DFT results

crystal, system, functional, remark, fluorine–sulfur bond length [angstrom], height above the topmost non-hydrogen atom of the adsorbate-free surface [angstrom]
"fluorinated monoclinic HfO2(-111), with 18.3 F per nm²", "F atom (in F3S, which has no bond to the surface; bonded to S; one of 3 alike) of reacted SF4 (split into F3S (with no bond to the surface) and F (on Hf)), coverage 0.76 per nm²", r²SCAN+rVV10, "the surface is metastable, as it has a lower form; other products may be lower", 1.53, 1.9